DFT results

Within DFT-PBEsol, CrTaN2 (space group R-3m) is found to have a volume of 9.4 Å³ per atom.

hexagonal cadmium telluride was studied in DFT-PBEsol, where its elastic constant C33 equals 71.52 GPa, its elastic constant C44 equals 11.80 GPa, its Poisson's ratio (Hill average) equals 0.352, its longitudinal speed of sound in a polycrystal equals 3.219 km/s, its transverse speed of sound in a polycrystal equals 1.540 km/s and its elastic Debye temperature equals 158.8 K. In the lab, CdTe (F-43m) shows a Poisson's ratio of 0.4. In the lab, CdTe (cubic, F-43m) shows a Debye temperature of 162 K (300 K). In the lab, CdTe (zincblende, F-43m) shows a longitudinal speed of sound of 3.35 km/s and a transverse speed of sound of 1.7 km/s (300 K).